We ran HSE06-D3(BJ)//r2SCAN+rVV10 on the etch step *Zr + *OH + HF(g) → *Zr-F + H2O(g) (HF turning OH into H2O) on hydroxylated monoclinic ZrO2 (001) slab, 7.5 bridging OH per nm² (cell area 1.07 nm²) (remark: not checked against measurements) and found that its adsorption energy E_ads prior to reaction, with negative values for exothermic adsorption is -0.48 eV, its ΔE (separated reactants → separated products) is -0.27 eV and its reaction energy before product desorption, relative to the separated reactants is -0.82 eV.
We ran scalar-relativistic r2SCAN on an isolated Cl⁰–Kr⁰ atom pair (krypton projectile, chlorine target at rest, energies in the laboratory system, classical scattering by the repulsive branch of the lowest state identified) (remark: not checked against measurements) and found that its −(1/N)(dE/dx)_n at E = 336 eV is 576 eV Å², its −(1/N)(dE/dx)_n at E = 1009 eV is 1010 eV Å², its −(1/N)(dE/dx)_n at E = 3364 eV is 1600 eV Å² and its −(1/N)(dE/dx)_n at E = 10092 eV is 2290 eV Å².
We ran LAK on r2SCAN geometries on 4H-SiC (P63mc) doped with boron to 1.3×10²¹ cm⁻³ (2.78% of the silicon sites) (neutral impurity under periodic boundary conditions, hexagonal-layer site surrounded by 4 C, site-symmetry group 3m, cell held at the undoped r2SCAN lattice, without spin-orbit coupling) (remark: the same calculation in HSE06 missed its lab check; another form is close in energy, and other methods may prefer it) and found that its c-axis optical mass m*_opt (undoped host, rigid bands, same hole concentration) is 0.969 mₑ and its m*_opt ⊥ c (rigid-band model of the undoped host at the same hole density) is 1.11 mₑ.
When HF adsorbed on RhSi(011) (MnP type, b < a < c setting) with Si termination is calculated with optB88-vdW//rev-vdW-DF2 (remark: the same calculation in rev-vdW-DF2 missed its lab check on binding energies), the harmonic Gibbs free energy of adsorption at 10 Pa and 200 °C is 0.60 eV, the harmonic Gibbs free energy of adsorption at 10 Pa and 300 °C is 0.79 eV and the harmonic Gibbs free energy of adsorption at 10 Pa and 400 °C is 0.97 eV.